With r²SCAN, we obtain for vacancy-mediated migration of Hf in cubic Mo3Si (space group Pm-3n, no. 223) (occupying the Mo lattice site, associated with a missing Mo atom) (remark: not checked against measurements) a binding energy of the solute–vacancy pair (positive values mean binding) of 0.53 eV. Calculations on vacancy-mediated migration of Fe in cubic ScAl (space group Pm-3m, no. 221) (occupying the Al lattice site, associated with a missing Al atom) with PBEsol on r²SCAN geometries (remark: not checked against measurements) yield a binding energy of the solute–vacancy pair (positive values mean binding) of 0.14 eV. Calculations on vacancy-mediated migration of Re in cubic OsAl (space group Pm-3m, no. 221) (occupying the Al lattice site, associated with a missing Al atom) with PBEsol on r²SCAN geometries (remark: not checked against measurements; in the lowest pair an atom of Os has filled the Al vacancy and left its own site empty) yield a binding energy of the solute–vacancy pair (positive values mean binding) of 0.41 eV. Calculations on Ni migration by the vacancy mechanism in NbB2 (space group P6/mmm) (on Nb's site, paired with a vacancy of Nb) with r²SCAN (remark: not checked against measurements; the ideal crystal is unstable in this method) yield a binding energy of the solute–vacancy pair (positive values mean binding) of -0.05 eV.